Calculated properties

compound  space group  theory  density of states within about 0.4 eV of the Fermi level [states/eV per atom]  spin polarisation near the Fermi level [%]  largest spin moment on one atom [μB]
MnFe$_{11}$Pt$_2$Pd$_2$ intermetallic  Amm2, no. 38  PBEsol  1.141  -33.91  3.208